{"compound": "beta-Ga₂O₃", "system": "Fe_Ga defect, charge -1, spin 2, on the Ga site with 6 O at a mean 2.00 Å, about Cs symmetry, nucleus: Ga with 4 O at 1.80 to 1.88 Å, 3.28 Å from the atom with the most spin, mean of 2 alike", "method": "hybrid DFT (HSE06)", "CQ(⁶⁹Ga) [MHz]": -21.8, "asymmetry parameter of the electric-field-gradient (EFG) tensor": 0.57, "Voronoi spin population of the atom [electrons]": 0.002, "PAW-sphere p spin population of the atom [electrons]": 0.001, "atomic d spin population ρd (PAW sphere) [electrons]": 0.001}
{"compound": "hexagonal GaN", "system": "Os_Ga defect, charge +2, spin 1/2, about Cs symmetry, nucleus: Ga with 4 N at 1.92 to 2.01 Å, 3.19 Å from the atom with the most spin", "method": "r2SCAN on HSE06 geometries", "CQ(⁶⁹Ga) [MHz]": 21.2, "Voronoi spin population of the atom [electrons]": -0.001}